r²SCAN+rVV10//rev-vdW-DF2 predicts that CH<sub>3</sub>C(CH)CHC(CH)CH<sub>3</sub> adsorbed on the Ru (10-15) facet (remark: the same calculation in rev-vdW-DF2 missed its lab check) has a formation energy (against CH4(g) and H2(g)) of 4.96 eV.
HSE06 + Boltzmann transport with a constant relaxation time predicts that IrGa<sub>2</sub> (Cmcm) (r2SCAN-relaxed structure, a < c < b) (remark: the same calculation in r2SCAN missed its lab check on Hall coefficients for a constant mean free path; the mean Hall coefficient's sign depends on the scattering that is assumed; so anisotropic that a polycrystal's value can lie far from the mean) has an ordinary weak-field Hall coefficient at 295 K (negative if electron-like) (field along a) of -7.49 ×10⁻¹⁰ m³/C, an ordinary weak-field Hall coefficient at 295 K (negative if electron-like) (field along b) of 3.16 ×10⁻¹⁰ m³/C, an ordinary weak-field Hall coefficient at 295 K (negative if electron-like) (field along c) of 2.65 ×10⁻¹⁰ m³/C and an ordinary weak-field Hall coefficient at 295 K (negative if electron-like) (averaged over directions) of -0.560 ×10⁻¹⁰ m³/C.
B2GP-PLYP-D3(BJ)//ωB97X-D3(BJ) predicts that the gas-phase DEA channel SnCl<sub>2</sub>(py) + e⁻ → SnCl<sub>2</sub>⁻ + py (py: pyridine) (remark: not checked against measurements) has a thermochemical threshold energy at 0 K of -0.49 eV.
BEEF-vdW on rescaled rev-vdW-DF2 geometries gives one Ru dopant at a first-layer Ta lattice site of the Ta(110) slab (remark: the same calculation in rev-vdW-DF2 missed its lab check on pure metals) a substitution energy (Ru taken from solid Ru, Ta returned to solid Ta) of -1.06 eV and a segregation energy (from the like site 4.6 Å deep, negative if this site is favored) of 0.10 eV.
CCSD(T)//ωB97X-D3(BJ) predicts that Br atom loss from gaseous RuClBr<sub>3</sub> to form RuClBr<sub>2</sub> (remark: not checked against measurements; some of this molecule's thresholds have a large triples correction) has a bond dissociation energy at 0 K of 1.98 eV.
RPBE//rev-vdW-DF2 predicts that *SiI<sub>2</sub>N(C(CH<sub>3</sub>)(NCH<sub>3</sub>))(CH<sub>3</sub>) → *Me-amd + *SiI<sub>2</sub> on RuSi(110) (CsCl type, Ru/Si-term.) (Me-amd: N,N'-dimethylacetamidinate) (remark: not checked against measurements) has a reaction energy (each species adsorbed separately) of 0.47 eV.
transition-state theory on HSE06-D3(BJ)//r²SCAN+rVV10 with a ωB97M-V cluster correction gives the reaction H(g) + Cl* → HCl(g) (abstraction by a radical) at a surface Si atom on Cl-covered Si(001)-2×1 (2.36 nm² cell) (remark: r2SCAN+rVV10 missed its lab check on barriers) a log10 of the rate of crossing the barrier in s⁻¹ (from the gas at 1 Torr, per free site, 400 °C) of 1.9, a log10 of the rate of crossing the barrier in s⁻¹ (from the gas at 1 Torr, per free site, 600 °C) of 2.9, a log10 of the rate of crossing the barrier in s⁻¹ (from the gas at 1 Torr, per free site, 800 °C) of 3.5 and a log10 of the rate of crossing the barrier in s⁻¹ (from the gas at 1 Torr, per free site, 1000 °C) of 3.9.
RPBE//rev-vdW-DF2 predicts that surface-bound OH on the mixed Al/Ir-terminated (110) plane of IrAl (slab area 1.02 × 10⁻¹⁴ cm² per cell) (remark: not checked against measurements; lies above a mixture of thinner and denser layers in rev-vdW-DF2) has a mean formation energy per adsorbate (5.9 per nm², against H2O(g) and H2(g)) of -0.13 eV and a mean formation energy per adsorbate (7.8 per nm², against H2O(g) and H2(g)) of -0.16 eV.
r²SCAN+rVV10 predicts that the reaction Si-O + CH3OH → Si-OCH3 + H-O of one molecule with one Si-O bond in SiO<sub>2</sub> in non-crystalline form (one 1.63 Å bond screened for a low transition-state energy, first shell of attacked Si: 4 O, of leaving O: 2 Si at 125° from the bond, before the molecule is introduced) (remark: a learned potential made the glass) has a Bader charge of the attacked Si of 3.25 e and a Bader charge of the leaving O of -1.62 e.
PBE0-D3(BJ)//ωB97X-D3(BJ) predicts that the gas-phase dissociative electron attachment e⁻ + MoCpCl2 → MoCl2 + Cp⁻ (remark: not checked against measurements) has a thermochemical threshold energy at 0 K of 2.01 eV.
r²SCAN+rVV10 with HSE06 band edges predicts that Na<sub>i</sub> in CdI2-type hafnium disulphide (under the most favourable growth conditions for the dopant, Δμ_Na = -1.61 eV relative to the elemental phase) (remark: a lower state may be missing; not checked against measurements) has a formation energy with Fermi level at valence band top (charge +1) of -1.33 eV and a formation energy with Fermi level in mid gap of -0.40 eV.
harmonic transition-state theory on rev-vdW-DF2 predicts that *MoO(OH) + *H → *MoO + *H<sub>2</sub>O on Mo(110) (remark: this method missed its lab check on barriers; the saddle is only one stage's, and another may be higher; DFT didn't follow the whole path) has a log10 of the forward rate constant in s⁻¹ (200 °C, per site at unit coverages) of -7.2, a log10 of the forward rate constant in s⁻¹ (300 °C, per site at unit coverages) of -3.5, a log10 of the forward rate constant in s⁻¹ (400 °C, per site at unit coverages) of -0.9 and a log10 of the backward rate constant in s⁻¹ (300 °C, per site at unit coverages) of 10.1.
RPBE on rescaled rev-vdW-DF2 geometries gives substitutional Sb at the Pt site 1.0 Å below the Si-terminated PtSi(011) surface (lattice constants ordered b < a < c, antimony displaced from the site upon relaxation) (remark: the same calculation in rev-vdW-DF2 missed its lab check on pure metals) a substitution energy (Sb taken from gaseous SbH3 minus 3/2 H2, Pt returned to solid Pt) of 0.37 eV.
scalar-relativistic r²SCAN gives an isolated pair of neutral F and Zn atoms (lowest electronic state found, relative to the separate atoms) (remark: not checked against measurements) an interaction energy (0.45 Å apart) of 718.5 eV, an interaction energy (0.5 Å apart) of 517.8 eV, an interaction energy (0.6 Å apart) of 287.0 eV, an interaction energy (0.7 Å apart) of 169.7 eV, an interaction energy (0.8 Å apart) of 103.2 eV and an interaction energy (0.9 Å apart) of 61.32 eV.
r²SCAN+rVV10 predicts that a freestanding (100)-oriented tetragonal ZrO<sub>2</sub> (P42/nmc) thin film with a thickness of 8 cation layers (indexing cell 3.6 Å × 3.6 Å × 5.2 Å, H<sub>2</sub>O uptake of 1 per 37 Å² per side) (remark: not checked against measurements; it may have no barrier to the lower form; only metastable) has a mean bond length of O bound to 3 cations (at the surface) of 2.11 Å, a mean Bader charge of O bound to 3 cations (at the surface) of -1.31 e, a mean bond length of OH bound to 1 cation (at the surface) of 2.03 Å, a mean Bader charge of OH bound to 1 cation (at the surface) of -0.68 e, a mean bond length of OH bound to 2 cations (at the surface) of 2.20 Å and a mean Bader charge of OH bound to 2 cations (at the surface) of -0.70 e.
HSE06 on r²SCAN geometries gives a Ga atom (bonded to 5 O; 3.59 Å from the defect) at an O vacancy (charge 0; the missing O was bonded to 2 In and 1 Ga; nearest metals Ga at 1.4 Å, In at 1.8 Å, In at 2.3 Å, Zn at 2.7 Å and Zn at 3.4 Å) in amorphous multicomponent oxide with In, Ga and Zn cations in a mole ratio of 4:2:3 (remark: such values missed their lab check; a learned potential made the glass) a quadrupole coupling C_Q of ⁷¹Ga of 9.3 MHz.